compound & symmetry & functional & result \\
\hline
SrGe4O9 & P321 & DFT-r2SCAN & me* in the ab plane 0.40 m0; me*[001] 0.37 m0 \\
rhombohedral Nd2(C3H2O6)3·6H2O & No. 155 & r2SCAN+rVV10 & me* in the ab plane 48 m0 \\
triclinic C10H23NO4 & No. 2 & r2SCAN+rVV10 & electron effective mass along a direction 24° from [110] 1.9 m0; electron effective mass along a direction 11° from [1−10] 3.5 m0 \\
C10H6Br6HgN2 & C2/m & r2SCAN+rVV10 & electron effective mass in a direction tilted 19 degrees from the perpendicular to the ab plane 2.5 m0; effective mass mn* for electrons 19° away from the a axis 3.8 m0; electron effective mass along b 4.9 m0 \\
orthorhombic LaBO3 & No. 62 & DFT-r2SCAN & electron effective mass along b 7.2 m0; me*[001] 16 m0; electron effective mass along the a axis 36 m0 \\
Na2TlBiSe4 & P2/m & r2SCAN+rVV10 & effective mass mn* for electrons 11° away from the a axis 0.25 m0; electron effective mass along b 0.26 m0; electron effective mass in a direction tilted 11 degrees from the perpendicular to the ab plane 0.35 m0 \\
rhombohedral RbAsPo2 & No. 166 & r2SCAN+rVV10 & me* in the ab plane 0.040 m0; me*[001] 0.48 m0 \\
triclinic C13H12Cl2O6Zn & No. 2 & r2SCAN+rVV10 & effective mass mn* for electrons 2° away from the a axis 2.1 m0; electron effective mass at 14° from the normal to the ac plane 39 m0 \\